interstitially incorporated Nb in amorphous TiSi, largest-void insertion with ionic relaxation, mean of the per-site values | r2SCAN (remark: a learned potential made the glass) | QTAIM charge of Nb at the equilibrium position: 0.55 e | Bader volume of Nb at its equilibrium site: 16.1 Å3 | magnetic moment on Nb at its relaxed site: 0 Bohr magnetons | nearest-neighbor distance of Nb in the relaxed structure: 2.53 Å